Ce-substituted ZnO in the zinc blende structure, 4.17% of cation sites, charge-balanced by empty cation sites (4.17% of cation sites), fully relaxed, single Zn44Ce2O48 SQS / r2SCAN+rVV10 / effective coordination number of Zn 4.0 / mean bond length of Zn 1.965 Å / effective coordination number of Ce 4.8 / mean bond length of Ce 2.229 Å / effective coordination number of O 3.8 / mean bond length of O 1.970 Å
wz-ZnS with a cation-site Cd concentration of 4.17%, fully relaxed, single Zn46Cd2S48 SQS / r2SCAN+rVV10 / effective coordination number of Zn 4.0 / mean bond length of Zn 2.328 Å / effective coordination number of Cd 4.0 / mean bond length of Cd 2.495 Å / effective coordination number of S 4.0 / mean bond length of S 2.332 Å
rock salt ZnO with Li on 16.7% of the cation sites and Al on 16.7% of the cation sites, stress-free, one quasi-random Zn32Li8Al8O48 cell / r2SCAN+rVV10 / effective coordination number of Zn 5.7 / mean bond length of Zn 2.103 Å / effective coordination number of Al 5.9 / mean bond length of Al 1.938 Å / effective coordination number of Li 5.7 / mean bond length of Li 2.125 Å
Zn0.67Mg0.33O with 4.17% cation-site Ca doping in the layered-hexagonal (h-BN-type) phase, layers held planar, fully relaxed, single Zn30Mg16Ca2O48 SQS / r2SCAN+rVV10 / effective coordination number of Zn 4.6 / mean bond length of Zn 2.040 Å / effective coordination number of Mg 4.8 / mean bond length of Mg 2.034 Å / effective coordination number of Ca 5.0 / mean bond length of Ca 2.209 Å
zinc blende ZnO with Na on 4.17% of the cation sites and Al on 4.17% of the cation sites, stress-free, one quasi-random Zn44Na2Al2O48 cell / r2SCAN+rVV10 / effective coordination number of Zn 4.0 / mean bond length of Zn 1.965 Å / effective coordination number of Al 4.0 / mean bond length of Al 1.784 Å / effective coordination number of Na 4.0 / mean bond length of Na 2.175 Å
layered hexagonal (held flat) ZnS with Mg on 8.33% of the cation sites, stress-free, one quasi-random Zn44Mg4S48 cell / r2SCAN+rVV10 / effective coordination number of Zn 3.4 / mean bond length of Zn 2.306 Å / effective coordination number of Mg 4.5 / mean bond length of Mg 2.487 Å / effective coordination number of S 3.4 / mean bond length of S 2.319 Å
zinc blende ZnO with S on 8.33% of the anion sites, no external stress, supercell composition Zn48O44S4 / r2SCAN+rVV10 / effective coordination number of Zn 3.9 / mean bond length of Zn 1.983 Å / effective coordination number of O 4.0 / mean bond length of O 1.973 Å / effective coordination number of S 4.0 / mean bond length of S 2.261 Å
Li-Sc codoped zincblende ZnO with 16.7% and 16.7% of the cations replaced, respectively, fully relaxed, single Zn32Li8Sc8O48 SQS / r2SCAN+rVV10 / effective coordination number of Zn 3.9 / mean bond length of Zn 1.964 Å / effective coordination number of Sc 4.0 / mean bond length of Sc 1.981 Å / effective coordination number of Li 3.8 / mean bond length of Li 1.961 Å
Al-substituted ZnO in the zinc blende structure, 12.5% of cation sites, charge-balanced by empty cation sites (6.25% of cation sites), fully relaxed, single Zn39Al6O48 SQS / r2SCAN+rVV10 / effective coordination number of Zn 3.9 / mean bond length of Zn 1.960 Å / effective coordination number of Al 4.0 / mean bond length of Al 1.775 Å / effective coordination number of O 3.6 / mean bond length of O 1.921 Å